DFT results

When tetragonal AgCu9 in P4/mmm is calculated with PET-OMAD-S (machine-learned potential) (remark: without LO-TO splitting), the highest optical phonon frequency at Γ is 250 1/cm.

We ran PET-OMAD-S (machine-learned potential) on tetragonal AuCu8 in I4/mmm (remark: without LO-TO splitting) and found that its highest optical phonon frequency at Γ is 232 1/cm.